Calculated properties

* Ti5Si3 (P63/mcm), interstitial In: PBEsol on r2SCAN geometries (remark: not checked against measurements; it pushes an atom of Si off its site) dissolution energy of In, referenced to bulk In 1.64 eV
* pristine rutile GeO2(110) after substitution of 2 Cl for each of 5.6 O/nm², reaction O(surface) + 2 HCl(g) → 2 Cl(surface) + H2O(g), 1.07 nm² supercell: RPBE//r2SCAN+rVV10 (remark: not checked against measurements; a rebuilt layer, which a real surface needn't reach; sensitive to the slab's thickness) mean reaction energy between zero coverage and this coverage -0.97 eV, mean ΔE_rxn from 3.7 nm⁻² up to this coverage -3.16 eV
* H-covered Si(001)-(2×1) with rebonded SB step edges, apart from the reacting sites, reaction SiH3Cl(g) → SiH2Cl* + H* (dissociative adsorption) at the two atoms of the upper terrace's last dimer (bare Si and bare Si), 4.73 nm² supercell: transition-state theory on r2SCAN+rVV10 (remark: this method missed its lab check on barriers) log10 of the reaction rate per free site in s⁻¹ from the gas at 1 Torr and 400 °C 1.5, log10 of the reaction rate per free site in s⁻¹ from the gas at 1 Torr and 600 °C 1.6, log10 of the reaction rate per free site in s⁻¹ from the gas at 1 Torr and 800 °C 1.7, log10 of the reaction rate per free site in s⁻¹ from the gas at 1 Torr and 1000 °C 1.8, lg(k/s⁻¹), adsorbed state → TS, at 400 °C 9.1, lg(k/s⁻¹), adsorbed state → TS, at 600 °C 9.5
* amorphous In-Ga oxide (In:Ga = 1:1), In atom (bonded to 6 O at 2.05 to 2.49 Å), defect-free, quenched sample 5: r2SCAN meta-GGA (remark: such values missed their lab check, which had only other elements; a learned potential made the glass; the sign means little, as η is near 1) ¹¹⁵In quadrupolar coupling constant C_Q 137 MHz, ηQ 0.96
* rutile SnO2 (P42/mnm, tetragonal), Sn vacancy (V_Sn), spin-polarized, total moment 1 μB at charge state -1 and 2 μB at charge state -2, not the lowest-energy structure but a metastable one at charge state -1: HSE06 hybrid DFT (remark: may be a broken-symmetry spin state; one charge is never the lowest (negative U)) E(-1/-2) - E_VBM 1.65 eV, E_CBM - E(-1/-2) 1.21 eV
* amorphous In-Ga oxide (In:Ga = 1:5), Ga atom (bonded to 5 O at 1.88 to 2.06 Å), defect-free, quenched sample 5: r2SCAN meta-GGA (remark: such values missed their lab check; a learned potential made the glass) gallium-71 quadrupolar coupling C_Q 18.6 MHz, ηQ 0.88
* aminated m-HfO2(001) with 3.8 bridging NH2/nm² and 3.8 bridging OH/nm², surface Hf atom (bonded to 5 O and N, and to F of the adsorbate; 1.3 Å below the adsorbate-free surface's top heavy atom) beside intact adsorbed SiF4, surface coverage 0.95 nm⁻²: PBEsol ΔSCF on r2SCAN+rVV10 geometries (remark: its lab check passed, but had no case like this; the surface is metastable, as it has a lower form; its calibration, in a metal, may not carry over; less sure for a transition metal in a compound) EB(Hf 4f7/2) (adsorbate-free surface E_vac = 0, calibrated to one experimental line) 20.60 eV
* O vacancy plus F close to the interface between SiO2 and a polar face of GaN, interface 2, GaN (000-1) (N face)/amorphous SiO2, d = 1.4 Å into the SiO2: HSE06 hybrid DFT (remark: one site in one model; shallow levels aren't counted) lowest-energy charge state over the entire GaN bandgap 1 e